With r2SCAN meta-GGA, we obtain for Ca3ZnO4 in Amm2 a cell volume per atom of 17 A^3/atom.
Calculations on the scandium germanide Sc5Ge3 in #193 with WC (remark: doubtful: the average over energy may be far from the value at the Fermi level itself, and can even change the other way) yield a DOS within ~0.4 eV of EF of 0.688 states/eV per atom.
Calculations on MgPb4SSe4 in I4/m (+1% biaxial strain in the (001) plane, other dimensions held) with r2SCAN meta-GGA (remark: doubtful: the k-points may have missed a band edge, or a crossing of bands) yield a calculated minimum direct band gap of 1.367 eV.
Calculations on the lanthanum bismuth indium oxide LaBiIn2O6 in #187 with HSE06 hybrid DFT yield a calculated minimum direct band gap of 3.534 eV.